Calculated properties

- α-Al2O3 in R-3c, interstitial Fe, charge +3, spin 1/2, about Ci symmetry, nucleus: Al with 6 O at 1.80 to 2.10 Å, 2.85 Å from the atom with the most spin, mean of 2 alike, the higher in isotropic coupling's size of 2 such: r²SCAN on HSE06 geometries (remark: the isotropic part lacks core polarization) isotropic ²⁷Al hyperfine coupling a 7.76 MHz, axial ²⁷Al hyperfine coupling b (A∥ = a + 2b) 1.28 MHz
- wurtzite aluminium nitride in P6_3mc, N vacancy, charge +2, spin 1/2, about C3v symmetry, nucleus: Al with 3 N at 1.82 Å, 3.66 Å from the atom with the most spin: r²SCAN on HSE06 geometries (remark: the isotropic part lacks core polarization) isotropic ²⁷Al hyperfine coupling a -6.59 MHz, axial ²⁷Al hyperfine coupling b (A∥ = a + 2b) 2.38 MHz